DFT results

When intermetallic Au4LiPd2 (Immm, orthorhombic) is calculated with DFT-r2SCAN, the V/N is 16 Å3/atom.
We ran DFT-r2SCAN on intermetallic PdCo2Sn4 (P-1, triclinic) and found that its V/N is 19 Å3/atom.